DFT results

HSE06@PBE predicts that a (11-20)-oriented surface of ordered Ga0.5Al0.5Sb [R3m] (8.7 Å thick film) has an EA of 3.79 eV.

HSE06 hybrid DFT gives a sheet of WSSe [R3m] (1 monolayer) (remark: doubtful) an EA of 3.77 eV.